Calculated properties

compound; space group; theory; remark; E_mix (ref. GaAlO3 and GaInO3, both R-3) [meV per atom]
Ga4Al3InO12; No. 146; r2SCAN; doubtful: it includes the strain energy of another functional's geometry; 34.67